Computed values

Compound  Space group  Case  Method  Remark  Result
MoP  P6_3/mmc, no. 194  -  PBEsol+DMFT  -  largest lasting moment of a d shell in the paramagnet 0.098 μB; largest instantaneous moment of a d shell 1.724 μB; mass enhancement of the quasiparticles 1.107
Cr2AgScO8  I-4m2, no. 119  under 2.5 GPa  r²SCAN  -  calculated smallest direct gap 0.707 eV
TlGaSSe  C2/m  -1.5% uniaxial strain along [100]  MS2  -  calculated smallest direct gap 1.093 eV
TiCu4Te2S2  Fmm2, no. 42  -  AM05  -  mean electron mass 0.62 electron masses
Ti2MoAlN2  Imm2  -  r2SCAN+SOC  -  volume 12.0 Å³ per atom
NaRhS2  P-3m1  +1% uniaxial strain along [11-20]  GGA-PBEsol  doubtful  mean electronic relative permittivity 11.51; long-wavelength refractive index (mean over directions) 3.393
ordered Ga0.25Al0.75Sb  R3m, no. 160  -  DFT-LDA  -  calculated smallest direct gap 0.479 eV
HfMg2O4  C2/m, no. 12  (100)-plane biaxial strain: -0.75%  r²SCAN  -  volume 12.6 Å³ per atom
ScGe2TaO8  I-4m2, no. 119  -  GGA-PBEsol  -  bulk modulus 212 GPa
SnCsF3  R3c, no. 161  -  evGW0@PBEsol  -  calculated smallest direct gap 6.582 eV
ZnNaAsO4  I-4, no. 82  +2% [100] uniaxial strain, lateral dimensions fixed  HSE  -  calculated smallest direct gap 5.159 eV
zinc-blende ZnS  -  +1.5% shear deformation between [110] and [001]  r²SCAN  -  mean distance to the nearest neighbour 2.329 Å; shortest distance from Zn to its first shell of neighbours 2.329 Å; longest distance from Zn to its first shell of neighbours 2.337 Å